First-principles data

compound; symmetry; case; theory; remark; EA [eV]
orthorhombic BaAu2VSe4; No. 23; (010) surface, t_film = 7.8 Å; r2SCAN; -; 4.89
W2SeTe3; P2/m; sheet, 4 layers; r2SCAN; -; 3.61
monoclinic Zr3S2Se4; No. 12; nanosheet, 3L; rVV10; -; 5.36
orthorhombic AlNbO4; No. 18; (010) surface, t_film = 7.4 Å; TASK; -; 3.17
Cs2TeCl4I2; I4/mmm; (101) surface, 6.3 Å film; HSE06; -; 3.30
LiH2N; -; Ni atom occupying a Li lattice site in a sheet, 12.5% Ni-doped; r2SCAN; doubtful; 1.44
monoclinic ordered PbSnSe0.5Te1.5; No. 12; (100) surface, t_film = 21.8 Å; PBEsol; -; 4.53
monoclinic RhBi2; -; (010) surface, t_film = 6.8 Å; PBEsol; -; 4.11